amorphous SiO₂ with one added Mn atom, E_F − E_VBM = E_g/2 by r2SCAN+rVV10 on r2SCAN geometries (remark: not checked against measurements; a learned potential made the glass) → charge state with the lowest formation energy 1 e
3C-SiC (F-43m), Mn on C's site, charge +1, 2 unpaired electrons, Mn relaxed off the site, like an interstitial beside a vacancy, no free-carrier scattering by r2SCAN + T-matrix and Boltzmann transport (remark: this method missed its lab check on dopants that give free carriers; the defect's scattering is probably a little low; leaves out scattering by the defect's spin or reorientation; may not be converged in the phonon mesh) → threshold defect concentration (10% decrease in lattice thermal conductivity κ_lat, 300 K) 2.2e+18 per cm³, threshold defect concentration (50% decrease in lattice thermal conductivity κ_lat, 300 K) 4.6e+19 per cm³
dissociation of an isolated SiHFCl₂ molecule into SiHCl₂ and F⁻ upon capture of a free electron by B2GP-PLYP-D3(BJ)//ωB97X-D3(BJ) (remark: not checked against measurements) → minimum energy thermochemically required for the reaction at 0 K 3.23 eV
non-crystalline InGaZnO₄, O atom (neighbours Ga at 1.82 Å (which has 4 O), Ga at 1.84 Å (4 O), Zn at 2.05 Å (6 O); 2.88 Å from the defect) at an O vacancy (charge 0; the missing O was bonded to 2 Ga and 1 Zn; nearest metals Ga at 1.1 Å, Zn at 2.1 Å, Ga at 2.8 Å, Ga at 3.0 Å and Ga at 3.2 Å) by r2SCAN (remark: such values missed their lab check; a learned potential made the glass; the sign means little, as η is near 1) → C_Q (e²qQ/h) of ¹⁷O 5.56 MHz, electric-field-gradient (EFG) asymmetry η 0.91
gaseous TeH(vinyl), name: hydrido(vinyl)tellurium by ωB97M-V//ωB97X-D3(BJ) → E(cation//cation) − E(cation//neutral) -0.14 eV
ligand-exchange pathway from TaBr₅ + Si₂H₆ to TaHBr₄ + SiH₃SiH₂Br in the gas phase by ωB97X-D3(BJ) → entropy of reaction at 298 K and 1 bar 29.7 J/(mol K), zero-point energy correction to the reaction enthalpy 2.5 kJ mol⁻¹
[Ru(C₃H₄N₂)(OH)(H₂O)₄]²⁺ in aqueous solution, octahedral, doublet, ligand bound by 1 ring N, protonated at ring N; ligand, in any protonation state: imidazole by ωB97M-V/SMD//B3LYP-D4 with 12 explicit outer waters → total IAO charge on the outer water molecules 0.53 e
the gas-phase reaction Pt(CO)3(PF3) → Pt(CO)2(PF3) + CO by a collision-limit estimate on CCSD(T)//PBE0-D3(BJ) (remark: not checked against measurements) → upper bound on log10(k∞/s⁻¹) at 200 °C 12.6
AlN(0001) with 3/4 ML NH₂ and 1/4 ML NH₃ on the top-layer Al atoms, reaction N-H* + HfCp(OMe)3 → N-Hf(OMe)3* + CpH (HfCp(OMe)3 = (cyclopentadienyl)trimethoxohafnium), 1.00 nm² periodic slab model by HSE06-D3(BJ)//r2SCAN+rVV10 (remark: not checked against measurements; the polar slab has an unscreened field) → final-state energy with products adsorbed, relative to reactants at infinite separation -1.08 eV, reaction energy from the separated reactants to the separated products -0.72 eV, ΔE_rxn (separated reactants → separated products, surface annealed) -0.87 eV, by-product desorption energy 0.36 eV
p(2×2) asymmetric-dimer structure of clean Si₀.₅Ge₀.₅(100), SiCl4 adsorbed, 1.22 nm² periodic slab model by transition-state theory on r2SCAN+rVV10 (remark: not checked against measurements; one random arrangement of the alloy) → Arrhenius E_des for intact molecular desorption at 250 °C 0.34 eV, log10 of the prefactor of molecular desorption in s⁻¹ at 250 °C 15.6, log10 k_des (k_des in s⁻¹) for desorption of the intact molecule at 150 °C 11.6, log10 k_des (k_des in s⁻¹) for desorption of the intact molecule at 250 °C 12.3, log10 k_des (k_des in s⁻¹) for desorption of the intact molecule at 350 °C 12.8
(In, Gd)-codoped w-AlN with In on 12.5% and Gd on 12.5% of cation sites, fully relaxed Al₃₆In₆Gd₆N₄₈ supercell, one special quasi-random structure by r2SCAN+rVV10 → √(C_33^D/ρ) 8.17 km/s
amorphous Al₂O₃ with 7.2 OH/nm², reaction PhPO3H2 → C6H6O3P* + H* (by O-H scission; PhPO3H2 = phenylphosphonic acid), surface cell area 1.11 nm², p = 10 Pa by transition-state theory on HSE06-D3(BJ)//r2SCAN+rVV10 (remark: r2SCAN+rVV10 missed its lab check on sticking probabilities; a lower path may exist; includes a surface proton's move; one patch of a glass that a learned potential made; other bonds change too; the slab has a lower form; with estimated vibrations) → log10 k_fwd (k_fwd in s⁻¹, adsorbed reactant) at 250 °C 5.3
gas-phase reaction Al(CH3)3 + Si(NH2)4 → Al(CH3)2(NH2) + Si(CH3)(NH2)3, second reactant: a molecular model of an amino group; surface modeled: silicon nitride by ωB97M-V//ωB97X-D3(BJ) (remark: not checked against measurements) → ΔH_r(T = 298 K) -29.6 kJ mol⁻¹, free enthalpy of reaction Δ_rG at 100 °C and 1 bar -35.6 kJ mol⁻¹, free enthalpy of reaction Δ_rG at 200 °C and 1 bar -37.6 kJ mol⁻¹, free enthalpy of reaction Δ_rG at 300 °C and 1 bar -39.7 kJ mol⁻¹, free enthalpy of reaction Δ_rG at 400 °C and 1 bar -41.9 kJ mol⁻¹
3C-SiC (F-43m) with Al on 3.7% of the Si sites (1.8×10²¹ cm⁻³), periodic array of neutral dopants, at the undoped r2SCAN lattice, no spin-orbit coupling by LAK on r2SCAN geometries (remark: the same calculation in HSE06 missed its lab check) → computed change in the gap between the host-like VBM and CBM on doping -0.054 eV
methylated a-SiO₂ (SiOCH model) with 2.8 Si-CH₃ and 1.4 OH per nm², reaction [C4H9O3P]H* + HfCl4 → [C4H9O3P]HfCl3* + HCl at a full inhibitor layer of butylphosphonic acid (bound by BuPO3H2 + OH* → PC4H10O3* + H2O; 0.7 per nm²), surface cell area 1.45 nm², p = 10 Pa by transition-state theory on r2SCAN+rVV10 (remark: not checked against measurements; no saddle was found; one patch of a glass that a learned potential made; the products lie above the transition state; the slab may have a lower form; with estimated vibrations) → decadic logarithm of the reaction probability per incident molecule at 250 °C 0.0
CH₃CH + O → CH₃C + OH reaction with all species adsorbed on Ni(111) by rev-vdW-DF2 (remark: this method missed its lab check) → reaction barrier referenced to the separately adsorbed reactants 1.10 eV
bare Cu(111), reaction C6H13S* + H2O → HexSH + OH* at a full inhibitor layer of hexanethiol (bound by HexSH → C6H13S* + ½ H2; 6.1 per nm²), 1.48 nm² cell, gas at 10 Pa by transition-state theory on rev-vdW-DF2//r2SCAN+rVV10 (remark: r2SCAN+rVV10 missed its lab check on layers' densities and losses; a higher saddle may lie on the way) → log10 of the net rate per site in s⁻¹ at 150 °C, for this reaction in the absence of competing ones -13.7, log10 of the net rate per site in s⁻¹ at 250 °C, for this reaction in the absence of competing ones -11.0, log10 of the net rate per site in s⁻¹ at 350 °C, for this reaction in the absence of competing ones -9.1, log10 of the net rate per site in s⁻¹ at 450 °C, for this reaction in the absence of competing ones -7.7
In-Ga-Zn oxide (amorphous, 1:1:4 metal atomic ratio), In atom (with a share of the trapped electrons; neighbours O at 2.10, 2.11, 2.13 and 2.25 Å; nearest metal Zn at 2.63 Å; 2.04 Å from the defect) at an O vacancy holding one H (charge -1; as H on metal; the missing O was bonded to 1 In and 3 Zn; nearest metals Zn at 1.6 Å, Zn at 1.8 Å, In at 2.0 Å, Zn at 2.1 Å and Zn at 3.5 Å) by r2SCAN (remark: such values missed their lab check, which had only other elements; a learned potential made the glass; it may ionize in a larger cell; metals trap two of the electrons, and in HSE06 such forms are almost never as stable as charge +1) → ¹¹⁵In quadrupolar coupling constant C_Q -123 MHz, electric-field-gradient (EFG) asymmetry η 0.84
YAG garnet, Ru_Y center by HSE06 (remark: a charge may not be stable; the carriers may be the host's own) → lowest stable net charge -3 e
slab model of the cubic HfO₂ (100) surface (Fm-3m, free-standing, 2 cation layers), clean surface, symmetry-constrained by r2SCAN+rVV10 (remark: not checked against measurements; keeps its phase only while its symmetry is held) → average cation Bader charge in cation layer 1 from the surface (averaged over both surfaces) 2.60 e
Ir(111) surface with a 1/4 ML (2×2) oxygen overlayer in fcc hollow sites, Cl atom (in Cl2Si; bonded to Si, and to Ir of the surface) of reacted Si2Cl6 (split into Cl2Si (on Ir and O), Cl3OSi (with O from the slab, on Ir) and Cl (on Ir)), at a coverage of 0.98/nm² by r2SCAN on r2SCAN+rVV10 geometries (remark: other products may be lower) → ground-state q_Bader(Cl) -0.59 e, final-state partial charge on Cl from Bader analysis, including the charge of the core hole -0.04 e, extra electrons in the adsorbate's Bader volumes with the core hole relative to the ground state (overestimate of charge transfer) 0.71
silicon, (Hᵢ + Ge_Si) complex, total spin moment of 0 μB in the +1 charge state and 1 μB in the 0 charge state by DD-r2SCAN (remark: one charge is never the lowest (negative U)) → mass-weighted atomic displacement between the relaxed +1 and 0 charge states 0.61 amu^½ Å, peak atomic displacement for the +1/0 charge-state pair 0.04 angstrom
pristine TiN(100), reaction MoCl5 → MoCl4* + Cl* at a full inhibitor layer of butylphosphonic acid (bound by BuPO3H2 → PC4H10O3* + ½ H2; 5.6 per nm²), surface cell area 1.78 nm², p = 10 Pa by transition-state theory on optB88-vdW//r2SCAN+rVV10 (remark: not checked against measurements; a surface atom is drawn up, over an unknown barrier; from a constrained structure, not a true saddle; the adsorbed precursor is ionized, so this holds only at about one per cell; the final products' energy is unknown; with estimated vibrations) → log10 of the net rate per site in s⁻¹ at 250 °C, for this reaction in the absence of competing ones -50.1, log10 of the net rate per site in s⁻¹ at 400 °C, for this reaction in the absence of competing ones -39.4, log10 of the net rate per site in s⁻¹ at 550 °C, for this reaction in the absence of competing ones -32.6
the aqueous cleavage of the Si-O bond of Si(OSiH3)F2-OSiH3 (a cluster model of SiO2) by HCl, 3 further explicit waters, etchant at 1 mol/L, its parts already together, associative path by LC-ωPBE-D3(BJ)/SMD//B3LYP-D4 (remark: this method missed its lab check) → product-complex free energy at 25 °C, referenced to the free reactants 66.7 kJ mol⁻¹